Calculated properties

the gas-phase dissociative ionization e⁻ + SiCl2(NH2) → SiCl2 + NH2⁺ + 2 e⁻ | r²SCAN-D4//ωB97X-D3(BJ) (remark: not checked against measurements) | thermodynamic threshold energy at 0 K 13.97 eV
gas-phase dissociative ionization e⁻ + TaEtCl3 → TaEtCl2⁺ (rearranged) + Cl + 2 e⁻ | B2GP-PLYP-D3(BJ)//ωB97X-D3(BJ) (remark: not checked against measurements) | thermodynamic threshold energy at 0 K 11.31 eV
e + TaHCl3 → Cl + TaHCl2+ + 2e (dissociative ionization, gas phase) | PBE0-D3(BJ)//ωB97X-D3(BJ) (remark: not checked against measurements) | thermodynamic threshold energy at 0 K 12.39 eV
e + Sb(CF3)Cl2 → Cl + Sb(CF3)Cl+ + 2e (dissociative ionization, gas phase) | PBE0-D3(BJ)//ωB97X-D3(BJ) (remark: not checked against measurements) | thermodynamic threshold energy at 0 K 12.06 eV
ionizing collision of an electron with a free GeOF2 molecule producing GeF2 + O⁺ + 2e | CCSD(T)//ωB97X-D3(BJ) (remark: not checked against measurements) | thermodynamic threshold energy at 0 K 16.53 eV
gas-phase dissociative ionization e⁻ + TaF5(PMe3) → TaF4(PMe3) + F⁺ + 2 e⁻ | PBE0-D3(BJ)//ωB97X-D3(BJ) (remark: not checked against measurements) | thermodynamic threshold energy at 0 K 23.52 eV
gas-phase dissociative ionization e⁻ + BH2Et → BHEt⁺ + H + 2 e⁻ | PBE0-D3(BJ)//ωB97X-D3(BJ) (remark: not checked against measurements) | thermodynamic threshold energy at 0 K 11.18 eV
gas-phase dissociative ionization e⁻ + InEt → In⁺ + C2H5 + 2 e⁻ | B2GP-PLYP-D3(BJ)//ωB97X-D3(BJ) (remark: not checked against measurements) | thermodynamic threshold energy at 0 K 7.67 eV
the gas-phase dissociative electron attachment e⁻ + SiCl2(NEtMe) → SiCl(NEtMe)⁻ + Cl | CCSD(T)//ωB97X-D3(BJ) (remark: not checked against measurements) | thermodynamic threshold energy at 0 K 2.42 eV
gas-phase dissociative electron attachment e⁻ + SnHMe2 → SnMe2⁻ + H | CCSD(T)//ωB97X-D3(BJ) (remark: not checked against measurements) | thermodynamic threshold energy at 0 K 1.16 eV
gas-phase dipolar dissociation e⁻ + Ti(NH3) → NH3⁺ + Ti⁻ + e⁻ | B2GP-PLYP-D3(BJ)//ωB97X-D3(BJ) (remark: not checked against measurements) | thermodynamic threshold energy at 0 K 10.77 eV
gas-phase dissociative electron attachment e⁻ + Pd(acac) → Pd⁻ + acac, acac: acetylacetonato | PBE0-D3(BJ)//ωB97X-D3(BJ) (remark: not checked against measurements) | thermodynamic threshold energy at 0 K 2.05 eV
dissociative electron attachment to gas-phase C2F3I forming CF2⁻ and CFI, parent molecule: trifluoroiodoethylene | CCSD(T)//ωB97X-D3(BJ) (remark: not checked against measurements) | thermodynamic threshold energy at 0 K 3.51 eV
dissociative ionization of gaseous Ni(C2H4)(CO)2 by electron impact to give Ni(CO)2 + C2H4⁺ + 2 e⁻ | B2GP-PLYP-D3(BJ)//ωB97X-D3(BJ) (remark: not checked against measurements) | thermodynamic threshold energy at 0 K 11.84 eV
gas-phase dissociative ionization e⁻ + SiMe3(iBu) → SiMe2(iBu) + CH3⁺ + 2 e⁻ | PBE0-D3(BJ)//ωB97X-D3(BJ) (remark: not checked against measurements) | thermodynamic threshold energy at 0 K 13.74 eV
reaction AlBr3(C2H4)(g) + e⁻ → AlBr3⁺(g) + C2H4(g) + 2e⁻ | B2GP-PLYP-D3(BJ)//ωB97X-D3(BJ) (remark: not checked against measurements) | thermodynamic threshold energy at 0 K 10.91 eV